DFT results

At the DFT (LDA) level, a thin film exposing the (11-20) face of RbScS2 (about 10 Å thick, with cesium in place of the outermost rubidium) shows an IP of 4.21 eV.
According to DFT-r2SCAN, the (11-20) trigonal BaGeOsO6 surface (space group P312) (10.3 Å slab) has an IP of 5.65 eV.
At the DFT-r2SCAN level, the (010) surface of InTaO3 (space group C2/m) (8.3 Å film) shows an IP of 4.79 eV.
At the DFT-PBEsol level, the (110) surface of KSrBr3 (space group Cmcm) (12.6 Å film) shows an IP of 6.40 eV.
At the DFT-HSE06 level, the (11-20) trigonal MgBe2P2 surface (space group P-3m1) (10.9 Å slab) shows an IP of 5.12 eV.
According to HISS+SOC, the (001) monoclinic RuSeTe surface (space group P2_1/c) (12.3 Å slab) has an IP of 5.48 eV.
According to PBEsol+D3, the (11-20) rhombohedral CsBrF6 surface (space group R-3m) (11.5 Å slab) has an IP of 7.89 eV.
At the DFT-PBEsol level, a (001) film of SrS (about 15 Å thick, with Zn for the outermost Sr) shows an IP of 6.53 eV.
According to DFT-PBEsol, the (010) surface of CaZrO3 (space group Cmcm) (15.5 Å film) has an IP of 3.10 eV.
According to DFT-HSE06, the (101) surface of NaAlPo2 (space group I4/mcm) (8.0 Å film) has an IP of 5.19 eV.
According to HSE03, the (010) monoclinic GeSi5 surface (space group P2_1/m) (H-terminated 3.9 Å slab) has an IP of 5.40 eV.
At the DFT-r2SCAN level, the (100) monoclinic YInSe3 surface (space group P2_1/m) (20.9 Å slab) shows an IP of 5.86 eV.
According to DFT (LDA), the (010) orthorhombic ordered PbS0.4Se0.2Te0.4 surface (space group Imm2) (12.4 Å slab) has an IP of 4.73 eV.
According to DFT-r2SCAN, the (010) orthorhombic In2AlSb3 surface (space group Imm2) (20.3 Å slab) has an IP of 4.79 eV.
At the DFT-r2SCAN level, the (100) tetragonal Cs2MoOCl5 surface (space group I4mm) (7.2 Å slab) shows an IP of 5.97 eV.
According to HISS, the (11-20) trigonal MgYAlGe2 surface (space group P3m1) (8.5 Å slab) has an IP of 4.09 eV.
According to DFT-HSE06, the (100) tetragonal ordered Cd0.8Zn0.2Te surface (space group I-4) (20.2 Å slab) has an IP of 5.64 eV.
At the DFT-r2SCAN level, the (11-20) rhombohedral Ba2AuO2I surface (space group R-3m) (4.3 Å slab) shows an IP of 3.68 eV.
According to HSEsol+SOC, a thin film exposing the (001) face of RbNaMgO2 (thickness ≈ 9 Å, indices referred to the ordered cell) has an IP of 4.27 eV.
At the DFT-r2SCAN level, the (0001) hexagonal Fr2RbSb surface (space group P6_3/mmc) (6.0 Å slab) shows an IP of 1.89 eV.
At the TM level, the (100) surface of Li2TlAsS4 (space group I-42m) (16.5 Å film) shows an IP of 5.95 eV.
At the DFT (LDA) level, a nanosheet of monoclinic ordered PtS0.5Se1.5 (space group Cm) (thickness of 2 layers) (remark: doubtful) shows an IP of 5.60 eV.
At the DFT-r2SCAN level, the (100) surface of SrIn2I4 (space group C2/m) (12.2 Å film) shows an IP of 5.85 eV.
At the HISS level, a neutral vacancy on the sulfur sublattice (site 1 of 2) in a sheet of ZrS2Br2 (30-site supercell) (remark: doubtful) shows an IP of 7.32 eV.
According to EV93, the (100) perovskite BiInO3 surface (space group Pna2_1) (11.9 Å slab) has an IP of 5.52 eV.
According to DFT-r2SCAN, a nanosheet of ordered GaTe0.5S0.5 has an IP of 5.74 eV.
At the r²SCAN+rVV10 level, a nanosheet of rhombohedral MnC2O6 (space group R-3) (thickness of 2 layers) shows an IP of 8.10 eV.
At the DFT-PBEsol level, the (110) surface of BaSiF6 (space group Fm-3m) (9.0 Å film) shows an IP of 7.23 eV.
At the rev-vdW-DF2 level, a nanosheet of monoclinic ordered Mg0.5Cd0.5I2 (space group P2/m) (1 ML) shows an IP of 6.45 eV.
At the DFT-HSE06 level, a (111) film of Cs2MnBr6 (about 12 Å thick (on the ordered crystal's own axes), with Rb for the outermost Cs) shows an IP of 6.86 eV.
At the DFT-HSE06 level, the (001) surface of LuVO3 (space group Pnma) (10.3 Å film) shows an IP of 4.60 eV.
At the DFT-HSE06 level, the (001) surface of Cs2MnSnTe4 (space group Fddd) (19.0 Å film) shows an IP of 4.77 eV.